{"formula": "Fe2PtCl8", "sg": "C2/m", "xc": "HSE06", "calculated direct gap Eg^dir [eV]": 2.95, "calculated energy gap including spin-orbit interaction [eV]": 2.70}
{"formula": "Mg4Ga5Al2", "sg": "P2/m", "xc": "r2SCAN", "400–700 nm absorption cross section per volume of a sphere in water in the small-particle limit [μm²/μm³]": 7.2, "700–1350 nm absorption cross section per volume of a sphere in water in the small-particle limit [μm²/μm³]": 1.2}
{"formula": "C20H5F5", "sg": "P-1", "xc": "r²SCAN+rVV10", "effective mass of electrons at an angle of 24° to [011] [m_0]": 6.0, "electron effective mass at 4° from the a axis [m_0]": 9.1}
{"formula": "VNiPt", "sg": "Imm2", "xc": "r2SCAN", "R at λ = 450 nm [%]": 70, "R at λ = 550 nm [%]": 64, "R at λ = 633 nm [%]": 62, "R at λ = 650 nm [%]": 62}